Relaxed structures from a DFT study of CH2CHCHCH adsorbed on Ir(100)

They can include metastable forms and reference structures, such as a clean host or a free molecule. Learned potentials proposed many of the starting structures, and made any amorphous part.

A slab (C4H5Ir80), relaxed in rev-vdW-DF2 with the first 48 atoms held:
89
Lattice="10.9144 0 0 0 10.9144 0 0 0 25" pbc="T T F"
Ir 0 0 6
Ir 2.729 0 6
Ir 5.457 0 6
Ir 8.186 0 6
Ir 0 2.729 6
Ir 2.729 2.729 6
Ir 5.457 2.729 6
Ir 8.186 2.729 6
Ir 0 5.457 6
Ir 2.729 5.457 6
Ir 5.457 5.457 6
Ir 8.186 5.457 6
Ir 0 8.186 6
Ir 2.729 8.186 6
Ir 5.457 8.186 6
Ir 8.186 8.186 6
Ir 1.364 1.364 7.929
Ir 4.093 1.364 7.929
Ir 6.822 1.364 7.929
Ir 9.55 1.364 7.929
Ir 1.364 4.093 7.929
Ir 4.093 4.093 7.929
Ir 6.822 4.093 7.929
Ir 9.55 4.093 7.929
Ir 1.364 6.822 7.929
Ir 4.093 6.822 7.929
Ir 6.822 6.822 7.929
Ir 9.55 6.822 7.929
Ir 1.364 9.55 7.929
Ir 4.093 9.55 7.929
Ir 6.822 9.55 7.929
Ir 9.55 9.55 7.929
Ir 0 0 9.859
Ir 2.729 0 9.859
Ir 5.457 0 9.859
Ir 8.186 0 9.859
Ir 0 2.729 9.859
Ir 2.729 2.729 9.859
Ir 5.457 2.729 9.859
Ir 8.186 2.729 9.859
Ir 0 5.457 9.859
Ir 2.729 5.457 9.859
Ir 5.457 5.457 9.859
Ir 8.186 5.457 9.859
Ir 0 8.186 9.859
Ir 2.729 8.186 9.859
Ir 5.457 8.186 9.859
Ir 8.186 8.186 9.859
Ir 1.364 1.363 11.806
Ir 4.103 1.365 11.802
Ir 6.824 1.36 11.814
Ir 9.542 1.364 11.805
Ir 1.359 4.093 11.821
Ir 4.094 4.097 11.821
Ir 6.822 4.091 11.813
Ir 9.55 4.099 11.828
Ir 1.368 6.827 11.832
Ir 4.087 6.822 11.836
Ir 6.816 6.825 11.818
Ir 9.551 6.817 11.829
Ir 4.089 9.544 11.821
Ir 6.822 9.548 11.82
Ir 9.558 9.536 11.83
Ir 1.364 9.55 11.832
Ir 2.74 0.023 13.626
Ir 5.457 0.002 13.637
Ir 8.185 0.002 13.639
Ir 10.905 0.034 13.632
Ir 2.733 2.707 13.624
Ir 5.459 2.724 13.634
Ir 8.187 2.727 13.637
Ir 10.913 2.713 13.633
Ir 5.471 5.451 13.641
Ir 8.168 5.452 13.645
Ir 5.449 8.188 13.644
Ir 8.169 8.184 13.643
Ir 2.734 5.432 13.676
Ir 0.019 5.454 13.689
Ir 2.748 8.2 13.73
Ir 10.856 8.215 13.749
C 1.444 8.316 15.295
C 2.185 5.391 15.724
C 0.768 5.851 15.685
C 0.537 7.305 15.751
H 1.458 9.249 15.873
H 2.285 4.362 16.093
H 2.879 6.07 16.238
H 0.064 5.27 16.299
H 10.688 7.619 16.474

A slab (C4H5Ir80), relaxed in rev-vdW-DF2 with the first 48 atoms held:
89
Lattice="10.9144 0 0 0 10.9144 0 0 0 25" pbc="T T F"
Ir 0 0 6
Ir 2.729 0 6
Ir 5.457 0 6
Ir 8.186 0 6
Ir 0 2.729 6
Ir 2.729 2.729 6
Ir 5.457 2.729 6
Ir 8.186 2.729 6
Ir 0 5.457 6
Ir 2.729 5.457 6
Ir 5.457 5.457 6
Ir 8.186 5.457 6
Ir 0 8.186 6
Ir 2.729 8.186 6
Ir 5.457 8.186 6
Ir 8.186 8.186 6
Ir 1.364 1.364 7.929
Ir 4.093 1.364 7.929
Ir 6.822 1.364 7.929
Ir 9.55 1.364 7.929
Ir 1.364 4.093 7.929
Ir 4.093 4.093 7.929
Ir 6.822 4.093 7.929
Ir 9.55 4.093 7.929
Ir 1.364 6.822 7.929
Ir 4.093 6.822 7.929
Ir 6.822 6.822 7.929
Ir 9.55 6.822 7.929
Ir 1.364 9.55 7.929
Ir 4.093 9.55 7.929
Ir 6.822 9.55 7.929
Ir 9.55 9.55 7.929
Ir 0 0 9.859
Ir 2.729 0 9.859
Ir 5.457 0 9.859
Ir 8.186 0 9.859
Ir 0 2.729 9.859
Ir 2.729 2.729 9.859
Ir 5.457 2.729 9.859
Ir 8.186 2.729 9.859
Ir 0 5.457 9.859
Ir 2.729 5.457 9.859
Ir 5.457 5.457 9.859
Ir 8.186 5.457 9.859
Ir 0 8.186 9.859
Ir 2.729 8.186 9.859
Ir 5.457 8.186 9.859
Ir 8.186 8.186 9.859
Ir 1.376 1.361 11.798
Ir 4.092 1.364 11.812
Ir 6.807 1.364 11.793
Ir 9.55 1.367 11.799
Ir 1.361 4.103 11.82
Ir 4.099 4.095 11.814
Ir 6.829 4.105 11.82
Ir 9.55 4.096 11.834
Ir 1.355 6.821 11.833
Ir 4.097 6.819 11.815
Ir 6.838 6.821 11.83
Ir 9.552 6.825 11.843
Ir 1.353 9.532 11.829
Ir 4.091 9.549 11.811
Ir 6.832 9.538 11.816
Ir 9.551 9.554 11.826
Ir 0.006 0.033 13.625
Ir 2.73 0 13.635
Ir 5.456 0.003 13.632
Ir 8.175 0.031 13.62
Ir 0.012 2.691 13.625
Ir 2.733 2.725 13.634
Ir 5.458 2.726 13.632
Ir 8.173 2.7 13.619
Ir 2.755 5.45 13.638
Ir 5.464 5.453 13.644
Ir 2.747 8.187 13.638
Ir 5.439 8.193 13.634
Ir 8.161 5.449 13.738
Ir 8.097 8.217 13.707
Ir 0.082 5.404 13.755
Ir 0.043 8.211 13.757
C 9.445 5.225 15.293
C 9.562 8.384 15.469
H 8.525 7.888 15.588
H 9.344 4.26 15.807
C 10.518 6.028 15.807
C 10.652 7.486 15.78
H 9.584 9.376 15.921
H 0.535 7.884 16.415
H 0.251 5.537 16.544

A slab (C4H5Ir80), relaxed in rev-vdW-DF2 with the first 48 atoms held:
89
Lattice="10.9144 0 0 0 10.9144 0 0 0 25" pbc="T T F"
Ir 0 0 6
Ir 2.729 0 6
Ir 5.457 0 6
Ir 8.186 0 6
Ir 0 2.729 6
Ir 2.729 2.729 6
Ir 5.457 2.729 6
Ir 8.186 2.729 6
Ir 0 5.457 6
Ir 2.729 5.457 6
Ir 5.457 5.457 6
Ir 8.186 5.457 6
Ir 0 8.186 6
Ir 2.729 8.186 6
Ir 5.457 8.186 6
Ir 8.186 8.186 6
Ir 1.364 1.364 7.929
Ir 4.093 1.364 7.929
Ir 6.822 1.364 7.929
Ir 9.55 1.364 7.929
Ir 1.364 4.093 7.929
Ir 4.093 4.093 7.929
Ir 6.822 4.093 7.929
Ir 9.55 4.093 7.929
Ir 1.364 6.822 7.929
Ir 4.093 6.822 7.929
Ir 6.822 6.822 7.929
Ir 9.55 6.822 7.929
Ir 1.364 9.55 7.929
Ir 4.093 9.55 7.929
Ir 6.822 9.55 7.929
Ir 9.55 9.55 7.929
Ir 0 0 9.859
Ir 2.729 0 9.859
Ir 5.457 0 9.859
Ir 8.186 0 9.859
Ir 0 2.729 9.859
Ir 2.729 2.729 9.859
Ir 5.457 2.729 9.859
Ir 8.186 2.729 9.859
Ir 0 5.457 9.859
Ir 2.729 5.457 9.859
Ir 5.457 5.457 9.859
Ir 8.186 5.457 9.859
Ir 0 8.186 9.859
Ir 2.729 8.186 9.859
Ir 5.457 8.186 9.859
Ir 8.186 8.186 9.859
Ir 4.077 1.354 11.841
Ir 6.819 1.368 11.815
Ir 9.554 1.371 11.818
Ir 1.363 4.092 11.835
Ir 4.081 4.076 11.829
Ir 6.82 4.088 11.82
Ir 9.55 4.093 11.814
Ir 1.364 6.825 11.806
Ir 4.1 6.819 11.802
Ir 6.823 6.816 11.809
Ir 9.54 6.824 11.798
Ir 6.825 9.548 11.806
Ir 1.374 9.56 11.826
Ir 4.095 9.557 11.817
Ir 9.556 9.559 11.811
Ir 1.361 1.365 11.855
Ir 5.466 2.727 13.643
Ir 8.19 2.731 13.64
Ir 2.739 5.488 13.629
Ir 5.459 5.459 13.637
Ir 8.182 5.461 13.634
Ir 10.897 5.494 13.62
Ir 2.734 8.159 13.62
Ir 5.466 8.178 13.631
Ir 8.187 8.185 13.632
Ir 10.91 8.183 13.63
Ir 5.489 10.904 13.632
Ir 8.179 10.911 13.633
Ir 10.865 10.891 13.648
Ir 10.872 2.756 13.726
Ir 2.776 2.763 13.778
Ir 2.769 10.867 13.769
C 1.213 2.991 15.297
C 1.857 0.559 15.672
H 0.798 0.257 15.809
C 2.127 2.001 15.767
H 1.195 3.945 15.838
C 2.879 10.503 15.903
H 2.59 9.494 16.2
H 3.849 10.835 16.282
H 2.86 2.292 16.532

A slab (C4H5Ir80), relaxed in rev-vdW-DF2 with the first 48 atoms held:
89
Lattice="10.9144 0 0 0 10.9144 0 0 0 25" pbc="T T F"
Ir 0 0 6
Ir 2.729 0 6
Ir 5.457 0 6
Ir 8.186 0 6
Ir 0 2.729 6
Ir 2.729 2.729 6
Ir 5.457 2.729 6
Ir 8.186 2.729 6
Ir 0 5.457 6
Ir 2.729 5.457 6
Ir 5.457 5.457 6
Ir 8.186 5.457 6
Ir 0 8.186 6
Ir 2.729 8.186 6
Ir 5.457 8.186 6
Ir 8.186 8.186 6
Ir 1.364 1.364 7.929
Ir 4.093 1.364 7.929
Ir 6.822 1.364 7.929
Ir 9.55 1.364 7.929
Ir 1.364 4.093 7.929
Ir 4.093 4.093 7.929
Ir 6.822 4.093 7.929
Ir 9.55 4.093 7.929
Ir 1.364 6.822 7.929
Ir 4.093 6.822 7.929
Ir 6.822 6.822 7.929
Ir 9.55 6.822 7.929
Ir 1.364 9.55 7.929
Ir 4.093 9.55 7.929
Ir 6.822 9.55 7.929
Ir 9.55 9.55 7.929
Ir 0 0 9.859
Ir 2.729 0 9.859
Ir 5.457 0 9.859
Ir 8.186 0 9.859
Ir 0 2.729 9.859
Ir 2.729 2.729 9.859
Ir 5.457 2.729 9.859
Ir 8.186 2.729 9.859
Ir 0 5.457 9.859
Ir 2.729 5.457 9.859
Ir 5.457 5.457 9.859
Ir 8.186 5.457 9.859
Ir 0 8.186 9.859
Ir 2.729 8.186 9.859
Ir 5.457 8.186 9.859
Ir 8.186 8.186 9.859
Ir 4.099 1.347 11.818
Ir 1.364 1.366 11.805
Ir 6.825 1.353 11.819
Ir 9.549 1.357 11.82
Ir 1.351 4.109 11.807
Ir 4.109 4.109 11.806
Ir 6.829 4.094 11.813
Ir 9.545 4.09 11.816
Ir 1.375 6.82 11.845
Ir 4.086 6.818 11.844
Ir 6.816 6.826 11.816
Ir 9.552 6.822 11.813
Ir 4.092 9.541 11.826
Ir 9.544 9.545 11.815
Ir 1.367 9.556 11.838
Ir 6.82 9.552 11.824
Ir 5.484 2.728 13.625
Ir 8.185 2.727 13.64
Ir 2.772 2.756 13.581
Ir 5.468 5.455 13.645
Ir 8.182 5.457 13.636
Ir 10.885 5.466 13.635
Ir 5.455 8.187 13.644
Ir 8.187 8.184 13.639
Ir 10.905 8.184 13.642
Ir 5.446 10.911 13.647
Ir 8.192 10.911 13.642
Ir 0.012 0.022 13.709
Ir 2.687 0.044 13.744
Ir 0.016 2.726 13.677
Ir 2.701 5.416 13.731
Ir 2.729 8.196 13.663
C 1.312 0.666 15.224
C 1.118 2.136 15.5
C 2.364 2.971 15.623
C 2.329 4.457 15.713
H 1.351 4.866 16.014
H 1.264 10.906 16.096
H 3.194 2.485 16.156
H 0.338 2.357 16.255
H 3.15 4.872 16.311

A slab (C4H5Ir80), relaxed in rev-vdW-DF2 with the first 48 atoms held:
89
Lattice="10.9144 0 0 0 10.9144 0 0 0 25" pbc="T T F"
Ir 0 0 6
Ir 2.729 0 6
Ir 5.457 0 6
Ir 8.186 0 6
Ir 0 2.729 6
Ir 2.729 2.729 6
Ir 5.457 2.729 6
Ir 8.186 2.729 6
Ir 0 5.457 6
Ir 2.729 5.457 6
Ir 5.457 5.457 6
Ir 8.186 5.457 6
Ir 0 8.186 6
Ir 2.729 8.186 6
Ir 5.457 8.186 6
Ir 8.186 8.186 6
Ir 1.364 1.364 7.929
Ir 4.093 1.364 7.929
Ir 6.822 1.364 7.929
Ir 9.55 1.364 7.929
Ir 1.364 4.093 7.929
Ir 4.093 4.093 7.929
Ir 6.822 4.093 7.929
Ir 9.55 4.093 7.929
Ir 1.364 6.822 7.929
Ir 4.093 6.822 7.929
Ir 6.822 6.822 7.929
Ir 9.55 6.822 7.929
Ir 1.364 9.55 7.929
Ir 4.093 9.55 7.929
Ir 6.822 9.55 7.929
Ir 9.55 9.55 7.929
Ir 0 0 9.859
Ir 2.729 0 9.859
Ir 5.457 0 9.859
Ir 8.186 0 9.859
Ir 0 2.729 9.859
Ir 2.729 2.729 9.859
Ir 5.457 2.729 9.859
Ir 8.186 2.729 9.859
Ir 0 5.457 9.859
Ir 2.729 5.457 9.859
Ir 5.457 5.457 9.859
Ir 8.186 5.457 9.859
Ir 0 8.186 9.859
Ir 2.729 8.186 9.859
Ir 5.457 8.186 9.859
Ir 8.186 8.186 9.859
Ir 1.36 1.371 11.813
Ir 4.095 1.355 11.814
Ir 6.826 1.354 11.816
Ir 9.557 1.356 11.82
Ir 1.358 4.107 11.818
Ir 4.093 4.096 11.814
Ir 6.822 4.095 11.806
Ir 9.552 4.085 11.807
Ir 1.377 6.819 11.842
Ir 4.084 6.812 11.84
Ir 6.815 6.825 11.812
Ir 9.551 6.825 11.808
Ir 4.096 9.539 11.816
Ir 9.547 9.55 11.814
Ir 1.365 9.558 11.836
Ir 6.822 9.553 11.822
Ir 5.485 2.727 13.621
Ir 8.166 2.729 13.627
Ir 5.47 5.457 13.643
Ir 8.177 5.464 13.633
Ir 10.881 5.484 13.626
Ir 5.456 8.185 13.64
Ir 8.187 8.185 13.636
Ir 10.908 8.191 13.64
Ir 5.452 10.909 13.641
Ir 8.198 10.909 13.642
Ir 0.028 0.027 13.739
Ir 2.719 0.01 13.716
Ir 2.82 2.735 13.666
Ir 10.801 2.771 13.707
Ir 2.706 5.413 13.737
Ir 2.73 8.191 13.657
C 1.395 0.716 15.186
C 1.415 2.207 15.242
H 0.345 2.739 15.473
C 2.492 3.072 15.728
C 2.382 4.558 15.749
H 1.383 4.925 16.031
H 1.406 0.16 16.137
H 3.28 2.601 16.327
H 3.165 5.024 16.36
